Calculated properties

tetragonal AgI$_2$Li (No. 122) | r2SCAN | high-frequency dielectric constant ε$_∞$ (r2SCAN) 3.80
rhombohedral BiInO$_3$ (No. 161) | r2SCAN | high-frequency dielectric constant ε$_∞$ (r2SCAN) 5.33
rhombohedral Br$_3$Lu (No. 148) | r2SCAN | high-frequency dielectric constant ε$_∞$ (r2SCAN) 3.47
CaI2 (P-3m1) | r2SCAN | high-frequency dielectric constant ε$_∞$ (r2SCAN) 3.57